orthorhombic HfSn2O6 (hafnium tin oxide) (space group Pbcn) by r²SCAN+rVV10 => crystal density 7.92 g/cc, atomization energy per atom 5.98 eV/atom
trigonal Ta3W12MoN24 (tantalum tungsten molybdenum nitride) (space group P-31m) by PBEsol => crystal density 12.09 g/cc, signed distance to the hull of all other phases (positive above) -16 meV atom⁻¹, electronic DOS g(E_F) 0.14 per eV per atom
orthorhombic ZrAgRbTeSe2 (space group Cmcm) by r²SCAN+rVV10 => crystal density 5.51 g/cc, signed distance to the hull of all other phases (positive above) 54 meV atom⁻¹, atomization energy per atom 4.09 eV/atom
rhombohedral Bi3Li4SbSe8 (space group R-3m) by r²SCAN+rVV10 => crystal density 6.18 g/cc, signed distance to the hull of all other phases (positive above) 3 meV atom⁻¹, atomization energy per atom 3.20 eV/atom
orthorhombic Ra-Rh-Al compound RaRhAl4 (space group Pmma) by PBEsol => crystal density 5.56 g/cc, electronic DOS g(E_F) 0.36 per eV per atom
pyroxene NiCaGe2O6 by r²SCAN+U => crystal density 4.79 g/cc, signed distance to the hull of all other phases (positive above) 6 meV atom⁻¹
orthorhombic Ge (germanium) (space group Cmcm) by r²SCAN+rVV10 => crystal density 4.95 g/cc, signed distance to the hull of all other phases (positive above) 115 meV atom⁻¹, atomization energy per atom 3.95 eV/atom; vs experimental value: Ge (Fd-3m): cohesive energy = 3.85 eV per atom (experimental); Ge (cubic, Fd-3m): density = 5.323 g/cm³ (298 K)
rutile titanium dioxide (space group P42/mnm) by r2SCAN => crystal density 4.25 g/cc, signed distance to the hull of all other phases (positive above) 14 meV atom⁻¹, atomization energy per atom 6.77 eV/atom; vs experimental value: density = 4.2 g/cm³ (rutile, 293 K), cohesive energy = 6.6 eV per atom (rutile)
tetragonal MgGa2Te4 (magnesium gallium telluride) (space group I-4) by r2SCAN => crystal density 4.89 g/cc, signed distance to the hull of all other phases (positive above) -7 meV atom⁻¹, atomization energy per atom 2.95 eV/atom
β′-arsenic telluride by r²SCAN+D4 => crystal density 6.11 g/cc, signed distance to the hull of all other phases (positive above) 17 meV atom⁻¹; vs experimental value: As2Te3 (monoclinic, C2/m): density = 6 g/cm³ (single crystal, 293 K)
tetragonal Nb-Re compound Nb4Re (space group I4/m) by r2SCAN => crystal density 10.75 g/cc, signed distance to the hull of all other phases (positive above) 17 meV atom⁻¹, atomization energy per atom 6.83 eV/atom, electronic DOS g(E_F) 0.81 per eV per atom
Gd2RhAg (space group P4/mmm) by r2SCAN => crystal density 9.73 g/cc, signed distance to the hull of all other phases (positive above) 4 meV atom⁻¹, atomization energy per atom 4.61 eV/atom, electronic DOS g(E_F) 0.62 per eV per atom
rhombohedral Sc6Ni14PtSi7 (scandium nickel platinum silicide) (space group R3m) by r2SCAN => crystal density 6.63 g/cc, signed distance to the hull of all other phases (positive above) 53 meV atom⁻¹, atomization energy per atom 5.32 eV/atom, electronic DOS g(E_F) 0.62 per eV per atom
hexagonal CsZnP (cesium zinc phosphide) (space group P-6m2) by r2SCAN => crystal density 4.49 g/cc, atomization energy per atom 2.39 eV/atom
defect pyrochlore thallium niobate by r2SCAN => crystal density 7.55 g/cc, atomization energy per atom 5.71 eV/atom
rhombohedral NiPtO2 (nickel platinum oxide) (space group R-3m) by r2SCAN => crystal density 11.15 g/cc, signed distance to the hull of all other phases (positive above) -86 meV atom⁻¹, atomization energy per atom 4.93 eV/atom, electronic DOS g(E_F) 0.41 per eV per atom
monoclinic WAcO4Cl (space group P21/c) by r2SCAN => crystal density 7.08 g/cc, signed distance to the hull of all other phases (positive above) -34 meV atom⁻¹, atomization energy per atom 6.38 eV/atom
cubic K2CdOsO6 (potassium cadmium osmium oxide) (space group Fm-3m) by r2SCAN => crystal density 5.70 g/cc, signed distance to the hull of all other phases (positive above) 28 meV atom⁻¹, atomization energy per atom 4.19 eV/atom
NaBa4Lu3H6O6 (space group P21/c) by r2SCAN => crystal density 6.13 g/cc, signed distance to the hull of all other phases (positive above) 27 meV atom⁻¹, atomization energy per atom 4.79 eV/atom
monoclinic Be2GeSiAs4 (space group C2) by r²SCAN+rVV10 => crystal density 4.53 g/cc, signed distance to the hull of all other phases (positive above) 0 meV atom⁻¹, atomization energy per atom 3.88 eV/atom
Zr3TaC3Bi2 (space group P3m1) by r2SCAN => crystal density 9.27 g/cc, signed distance to the hull of all other phases (positive above) 28 meV atom⁻¹, atomization energy per atom 6.57 eV/atom, electronic DOS g(E_F) 0.30 per eV per atom
monoclinic CuLiSi2B12 (space group C2/m) by r2SCAN => crystal density 3.01 g/cc, signed distance to the hull of all other phases (positive above) 30 meV atom⁻¹, atomization energy per atom 5.67 eV/atom
tetragonal Sr2GaTaO6 (strontium gallium tantalate) (space group I4/m) by r2SCAN => crystal density 7.07 g/cc, atomization energy per atom 6.19 eV/atom
BaPd4AlSi2 (space group P4/mmm) by r2SCAN => crystal density 7.05 g/cc, atomization energy per atom 4.59 eV/atom, electronic DOS g(E_F) 0.466 per eV per atom